DFT results

Within ωB97M-V//ωB97X-D3(BJ), the gas-phase silylation PtCl2(CO)2 + SiH4 → Pt(SiH3)Cl(CO)2 + HCl (remark: not checked against measurements) is found to have a ΔH_r(T = 298 K) of -28.4 kJ mol⁻¹, a ΔG_rxn (100 °C, 1 bar) of -33.8 kJ mol⁻¹, a ΔG_rxn (200 °C, 1 bar) of -35.2 kJ mol⁻¹, a ΔG_rxn (300 °C, 1 bar) of -36.7 kJ mol⁻¹ and a ΔG_rxn (400 °C, 1 bar) of -38.3 kJ mol⁻¹.

Within scalar-relativistic r²SCAN, an isolated neutral As–Pd atom pair (interaction energy as a fraction of the bare internuclear repulsion, lowest state identified) (remark: not checked against measurements) is found to have a φ(r = 2.2 Å) of -0.000233.

Within harmonic transition-state theory on RPBE//rev-vdW-DF2, SiF3CH3* → SiF2CH3* + F* on the Si-terminated tetragonal MoSi2(112) surface is found to have a common logarithm of the rate constant of the back reaction in s⁻¹ per site, at 300 °C and unit coverages of -5.4 and a log10 of the reactive sticking probability at 300 °C of -16.2.

an isolated neutral Ge–Rb atom pair (head-on approach along the lowest potential curve found, at the stated c.m. energy) was studied in scalar-relativistic ωB97M-V (remark: not checked against measurements), where its distance of closest approach r_0 at E = 1 eV equals 2.267 Å, its distance of closest approach r_0 at E = 3 eV equals 2.036 Å, its distance of closest approach r_0 at E = 10 eV equals 1.710 Å, its distance of closest approach r_0 at E = 30 eV equals 1.410 Å, its distance of closest approach r_0 at E = 100 eV equals 1.095 Å and its distance of closest approach r_0 at E = 300 eV equals 0.834 Å.

Within rev-vdW-DF2, the reaction Nb(CH3NCH2)(N(CH3)2)4* → Nb(N(CH3)2)4* + CH3NCH2* on Si-terminated NbSi2(10-12) (remark: the barrier may be far too high, as the path may not begin at the reactant's lowest pose) is found to have a TS Nb···C distance (bond cleavage) of 2.70 Å, a ν‡ (magnitude of the imaginary frequency, fixed slab) of 431 1/cm, a net Bader charge of the adsorbate at the transition state of -1.35 e and a zero-point energy correction to the forward activation energy of -0.05 eV.

pseudomorphic Ti on bare θ-TaN(0001), ending in Ta was studied in r²SCAN+rVV10, where its ε = (a_∥ − a_0)/a_0, with a_0 from the film's own hcp (0001) equals 0.1 %.

A C atom (in C2H5; bonded to 2 H and C, and to 3 Co of the surface) of reacted GaEt3 (split into C4H10Ga (on Co) and C2H5 (on Co)) on bare (0001)-oriented cobalt surface (adsorption density 1.19 nm⁻²) was studied in PBEsol ΔSCF on r²SCAN+rVV10 geometries (remark: its lab check passed, but had no case like this; other products may be lower), where its C 1s binding energy (referenced to the Fermi level, calibrated to one measured line) equals 284.12 eV.

A surface Si atom (bonded to 3 C, and to O of the adsorbate; level with the adsorbate-free surface's top heavy atom) beside reacted N2O (split into N2 (with no bond to the surface) and OH (with H from the slab, on Si)) on (0001) face of SiC (4H polytype) in which every outermost silicon atom carries one hydrogen atom (adsorption density 1.02 nm⁻²) was studied in PBEsol ΔSCF on r²SCAN+rVV10 geometries (remark: other products may be lower), where its Si 2p3/2 BE (vs. E_vac of the adsorbate-free surface, one-point calibration to experiment) equals 105.90 eV and its Si 2p3/2 BE shift from the substrate signal equals 0.32 eV.

the gas-phase reaction HfCl4 + SiH3OH → Hf(OSiH3)Cl3 + HCl (second reactant: a molecular model of a lone silanol, in its smallest model; surface modeled: silica) was studied in transition-state theory with Eckart tunneling on CCSD(T)//ωB97X-D3(BJ) (remark: not checked against measurements; its basis overbinds saddles with such heavy atoms, so the barrier is probably too low), where its log10 of the high-pressure-limit rate constant (cm³ molecule⁻¹ s⁻¹) at 100 °C equals -13.5, its log10 of the high-pressure-limit rate constant (cm³ molecule⁻¹ s⁻¹) at 200 °C equals -13.6, its log10 of the high-pressure-limit rate constant (cm³ molecule⁻¹ s⁻¹) at 300 °C equals -13.7 and its log10 of the high-pressure-limit rate constant (cm³ molecule⁻¹ s⁻¹) at 400 °C equals -13.8.

A C-for-O substitution (CO) in alpha-quartz SiO2 (P3_221, #154) (total magnetic moment 1 μB for q = +1 and 2 μB for q = 0, metastable configuration at q = +1) was studied in r2SCAN (remark: one charge is never the lowest (negative U); from an extrapolated curve; such barriers missed their lab check, and real ones can be far lower), where its classical barrier for hole capture at charge state 0 (configuration-coordinate diagram) equals 0.03 eV and its non-radiative hole-capture barrier by Marcus theory, starting from charge state 0 equals 0.04 eV.

Within PBEsol, TiO2 (rutile) ((100) film at +3% biaxial strain, space group Pnn2, the ideal rutile cell's axes) (remark: the same calculation in PBEsol on the r2SCAN+rVV10 structure missed its lab check) is found to have a high-frequency dielectric constant along a of 6.92, a clamped-ion permittivity along the b axis of 7.39 and an optical permittivity ε_∞ along c of 7.93.

A freestanding (100) thin film (t = 1.75 nm) of W (Im-3m, #229) (number of atomic layers: 11, T: 300 K, transport axis: [001]) was studied in PBEsol + non-self-consistent spin-orbit coupling on rescaled r²SCAN geometries (remark: not checked against measurements), where its Sharvin conductance per unit width equals 11.9 G₀/nm, its Sharvin conductance per unit area equals 0.532 ×10¹⁵ S/m², its Sharvin conductance per unit area relative to the bulk value equals 0.598 and its conductivity relative to bulk at the same constant relaxation time equals 0.313.

Within r²SCAN+rVV10, an isolated slab with 6 metal-atom layers built from bulk P21/c HfO2 in the (001) orientation (HCl uptake: 2 per 26 Å² per face) (remark: not checked against measurements) is found to have a ⟨d_M–O⟩ for surface μ_4-O of 2.21 Å, a mean QTAIM charge of surface O with 4 nearest-neighbour cations of -1.36 e, a mean cation–OH bond distance for 2-fold coordinated OH at the surface of 2.06 Å and a mean net Bader charge of OH bridging 2 cations at the surface of -0.64 e.

the gas-phase ion-pair formation e⁻ + TaCl3(OtBu) → TaCl2(OtBu)⁺ + Cl⁻ + e⁻ was studied in r²SCAN-D4//ωB97X-D3(BJ) (remark: not checked against measurements), where its thermochemical threshold at 0 K equals 7.37 eV.

Si on C's site near the interface of SiO2 on 4H-SiC(11-20) (2.0 Å into the 4H-SiC from interface 2, at a site bonded to 4 Si) was studied in HSE06 (remark: one site in one model; a metastable level; this method missed its lab check; includes rebonding), where its Franck–Condon level for +1 → 0 above the valence band top of 4H-SiC equals 1.48 eV, its E_relax after vertical transition (+1 → 0) equals 0.90 eV, its Franck–Condon level for 0 → +1 above the valence band top of 4H-SiC equals 0.09 eV, its E_relax after vertical transition (0 → +1) equals 0.49 eV and its ΔQ = (Σ m_i ΔR_i²)^½ between charge states +1 and 0 equals 3.6 amu^½ Å.

Within PBE0-D3(BJ)//ωB97X-D3(BJ), the gas-phase dissociative ionization e⁻ + SiCl2(SMe) → SiCl2 + SMe⁺ + 2 e⁻ (remark: not checked against measurements) is found to have a thermochemical threshold at 0 K of 11.19 eV.

barium copper phosphide (Ba2Cu3P4) (Ibam, #72) (r2SCAN-relaxed structure, c < a < b) was studied in r²SCAN + SOC, where its ρλ along the a axis at constant λ equals 23.6 ×10⁻¹⁶ Ω m², its resistivity–mean free path product for transport along b, constant-λ approximation equals 39.4 ×10⁻¹⁶ Ω m², its ρ₀λ product along c (constant mean free path approximation) equals 29.1 ×10⁻¹⁶ Ω m² and its ratio λ/⟨σ⟩ of mean free path to direction-averaged conductivity (constant λ) equals 29.4 ×10⁻¹⁶ Ω m².

Within PBEsol ΔSCF on r²SCAN+rVV10 geometries, a surface Mo atom (bonded to O and 10 Mo; 1.2 Å below the surface's top heavy atom; one of 8 alike) of Mo(110)-(2×1) with 0.5 ML of O in threefold hollow sites is found to have a Mo 3d5/2 binding energy (referenced to the Fermi level, calibrated to one measured line) of 228.00 eV and a Mo 3d5/2 BE shift from the substrate signal of 0.10 eV.

Within rev-vdW-DF2, SiBrI adsorbed on the Si-terminated Mo5Si3(110) surface is found to have a Bader net charge Q_ads of -0.28 e, a Δφ on adsorption at 1.01 nm² per adsorbate of 0.45 eV and an ω_max of the adsorbate (harmonic) of 416 1/cm.

an isolated neutral Y–In atom pair (head-on approach along the lowest potential curve found, at the stated c.m. energy) was studied in scalar-relativistic MP2 (remark: not checked against measurements), where its distance of closest approach r_0 at E = 10 eV equals 1.810 Å, its distance of closest approach r_0 at E = 30 eV equals 1.517 Å, its distance of closest approach r_0 at E = 100 eV equals 1.198 Å, its distance of closest approach r_0 at E = 300 eV equals 0.934 Å, its distance of closest approach r_0 at E = 1000 eV equals 0.692 Å and its distance of closest approach r_0 at E = 3000 eV equals 0.4873 Å.

Within HSE06, V_O + 2 H near the a-Al2O3/a-InGa3Zn2O8 interface (1.2 angstroms inside the Al2O3 (amorphous) from interface 1) (remark: one site in one model; a nearby site is lower; a lower state of another sort isn't counted; includes a wider rearrangement of the stack; a lower structure may be missing; the passivant doesn't stay bonded at the defect; its depth differs with its charge; not checked against measurements) is found to have an E_B (bound if positive) relative to 2 separate interstitial H atoms at 4.1 Å in a-Al2O3, for E_F = E_VBM(a-InGa3Zn2O8) of -0.18 eV and a binding energy (positive if bound) relative to 2 separate atoms of interstitial H 4.1 Å into the amorphous Al2O3, Fermi level at mid-gap of amorphous InGa3Zn2O8 of -0.18 eV.

Within HISS, a Si dangling bond (backed by three O) with added H near the interface of SiO2 on Si(001) (model 4) (3.3 angstroms inside the SiO2 (amorphous) from interface 1) (remark: one site in one model; its depth differs with its charge; a lower structure may be missing; the same calculation in HSE06 missed its lab check) is found to have an energy change on passivation, with atoms exchanged with H2 molecules and the Fermi level at the centre of the silicon band gap (negative if energy is released) of -1.79 eV.

Within TASK on r²SCAN geometries, Si3Ge (P-4m2) with As on 12.5% of the Ge sites (1.5×10²¹ cm⁻³) (ordered alloy, periodic array of neutral dopants, at the undoped r2SCAN lattice, no spin-orbit coupling) (remark: not checked against measurements) is found to have a band velocity at the Fermi surface normalized to the undoped band's (corrected for the dopant array's band folding) of 1, a Fermi-surface spectral weight of the unfolded band of 93 %, a proportion of the band's wavefunction weight on As sites at E = E_F of 8.0 % and a band weight on replaced host atom (undoped, at FS) of 4.5 %.

Within ωB97M-V//ωB97X-D3(BJ), the gas-phase dissociative ionization e⁻ + LaH2(NH2) → LaH2 + NH2⁺ + 2 e⁻ (remark: not checked against measurements) is found to have a thermochemical threshold at 0 K of 15.37 eV.

Within HSE06 on r²SCAN+rVV10 geometries, an isolated slab with 8 metal-atom layers built from bulk P21/c ZrO2 in the (110) orientation (in-plane lattice: relaxed, reference area: as cut, surfaces: bare) (remark: not checked against measurements; the k-mesh can miss a band edge) is found to have a two-surface average ionization energy (IE) of 6.87 eV, an electron affinity χ (two-surface average) of 1.57 eV and a calculated electronic band gap (counting any surface states) of 5.30 eV.

the gas-phase reaction InMe2(NSi2H6) → InMe2 + NSi2H6 (NSi2H6: disilylamido) was studied in a collision-limit estimate on r²SCAN-D4//PBE0-D3(BJ) (remark: not checked against measurements), where its log₁₀ of the upper-bound high-pressure-limit rate coefficient in s⁻¹ at 200 °C equals -16.9, its log₁₀ of the upper-bound high-pressure-limit rate coefficient in s⁻¹ at 300 °C equals -10.5 and its log₁₀ of the upper-bound high-pressure-limit rate coefficient in s⁻¹ at 400 °C equals -6.0.

Within rev-vdW-DF2, the reaction Rh(acac)(CO)2* + O* → Rh(acac)(CO)* + CO2* on Rh(211) (acac: acetylacetonate) (remark: this method puts whole depositions too far uphill) is found to have a reaction energy relative to isolated adsorbed species, without coadsorbate interactions of 0.36 eV.

Within transition-state theory on r²SCAN+rVV10, one adsorbed Cu atom at a B-type step (triangular microfacet) of Cu(111) with an alternating Cu–Ge step edge (remark: this method missed its lab check on barriers; the added element's arrangement is assumed) is found to have a hop frequency per pathway on the terrace at 25 °C of 3.6e+10 s⁻¹ and a hop frequency per pathway on the terrace at 100 °C of 8.2e+10 s⁻¹.

N_Ni in NiAl(110) (Al/Ni-terminated, site depth 0.2 Å) (optimized geometry has N off its nominal site) was studied in RPBE on rescaled rev-vdW-DF2 geometries (remark: the same calculation in rev-vdW-DF2 missed its lab check on pure metals), where its energy to replace one nickel atom with nitrogen, referred to gaseous NH3 less 3/2 H2 and to ferromagnetic solid nickel equals 1.82 eV and its segregation energy ΔE_seg referenced to a like site 4.2 Å beneath the surface (negative values favour this site) equals -0.84 eV.

the reaction SiCl3(O2CH)(g) + e⁻ → SiCl2(O2CH)⁻(g) + Cl(g) was studied in B2GP-PLYP-D3(BJ)//ωB97X-D3(BJ) (remark: not checked against measurements), where its thermochemical threshold at 0 K equals 1.73 eV.

Within transition-state theory on r²SCAN+rVV10 (no better than guessing on published processes), the initial uptake of tetrakis(dimethylamido)hafnium after the inhibitor N,N-dimethylaniline (100 Pa; a full layer wherever it stays) on pristine W(110) compared to a-HfO2 with a surface OH density of 6.7 per nm² (at 10 Pa precursor) (remark: this method missed its lab check on sticking probabilities; first steps on ideal surfaces, not a film's selectivity; one patch of a glass that a learned potential made; this approach missed its lab check on selectivity; uptake on W(110) is rough) is found to have an orders of magnitude by which uptake on W(110) is faster than on HfO2 at 150 °C of -15.0, an orders of magnitude by which uptake on W(110) is faster than on HfO2 at 250 °C of -14.2 and an orders of magnitude by which uptake on W(110) is faster than on HfO2 at 350 °C of -13.6.

missing O atom near the interface of amorphous Al2O3 with amorphous InGaZnO4 (at a depth of 5.1 Å in amorphous InGaZnO4 from interface 1, with 2 Ga and 2 Zn nearest neighbors) was studied in HSE06 (remark: one site in one model; this method missed its lab check), where its isotropic 69Ga hyperfine splitting constant of the atom bearing the most spin density, in the +1 charge state equals 1660.1 MHz.